First-principles data

AlN, (Zr$_\text{Al}$–S$_\text{N}$) defect complex, charge 0, spin 1, about C3v symmetry, nucleus: Al with 3 N at 1.85 to 1.87 Å and 1 S at 2.19 Å, 3.77 Å from the atom with the most spin, mean of 3 alike | DD-PBE0 on HSE06 geometries (remark: the isotropic part lacks core polarization) | isotropic ²⁷Al hyperfine coupling a: 17.6 MHz | axial ²⁷Al hyperfine coupling b (A∥ = a + 2b): 1.48 MHz
α-Al$_2$O$_3$ (R$\bar{3}$c), (H$_\text{i}$–Zn$_\text{Al}$) defect complex, charge +1, spin 1/2, about C1 symmetry, nucleus: Al with 6 O at 1.82 to 1.98 Å, 1.89 Å from the atom with the most spin | PBEsol on HSE06 geometries (remark: the isotropic part lacks core polarization) | isotropic ²⁷Al hyperfine coupling a: -16.7 MHz | axial ²⁷Al hyperfine coupling b (A∥ = a + 2b): 0.52 MHz